Simulation summary

With DFT-LDA, we obtain for monoclinic ordered Mg0.6Zn0.4O [C2/m] a mean electron effective mass of 0.29 electron masses.

Calculations on monoclinic Bi3SbTe6 [Pm] with DFT-LDA (remark: doubtful: the gap is so narrow that the bands may be inverted) yield a mean electron effective mass of 0.09 electron masses.

With r2SCAN meta-GGA, we obtain for KRbSn2O3 [R-3m] a mean electron effective mass of 0.30 electron masses.

Calculations on monoclinic K6Cl5Br [P2/m] with PBE+D3 yield a mean electron effective mass of 0.44 electron masses.

With PBEsol+D3, we obtain for rhombohedral Hg2Zn3S4Se [R3m] a mean electron effective mass of 0.08 electron masses.

Calculations on a sheet of rhombohedral Bi2Se3 [R-3m] (3 layers) with DFT-LDA yield a mean electron effective mass of 0.09 electron masses.

With DFT (PBE), we obtain for BaSrZr2O6 [I-42m] a mean electron effective mass of 0.70 electron masses.

Calculations on ZrSSe [C2/m] with r2SCAN+D3(BJ) yield a mean electron effective mass of 0.63 electron masses.

Calculations on cubic ordered AlSb0.75As0.25 [P-43m] with PBE+D3(BJ) yield a mean electron effective mass of 0.17 electron masses.

Calculations on monoclinic ordered RuGe0.5Si0.5 [P21] with r2SCAN meta-GGA (remark: doubtful: the gap is so narrow that the bands may be inverted) yield a mean electron effective mass of 1.16 electron masses.

With DFT (PBE), we obtain for monoclinic MgSiO3 [C2/m] a mean electron effective mass of 0.38 electron masses.

With PBE+D3(BJ), we obtain for a sheet of W2S3Se [Pmn21] (2 layers) (remark: doubtful) a mean electron effective mass of 0.51 electron masses.